DFT results

r²SCAN+rVV10 gives the clean TiC(100) surface with an adsorbed Ni_4 cluster (lowest flat-lying form) a shortest Ni-Ni distance in the cluster of 2.31 Å, a shortest distance to a surface C atom of 1.83 Å, a net atomic charge summed over the cluster, Bader method of 0.10 e, a net spin magnetization of the cluster by Hirshfeld partitioning of 2.8 μ_B and an adhesion energy relative to the free cluster frozen in its supported geometry (positive = bound) of 8.79 eV.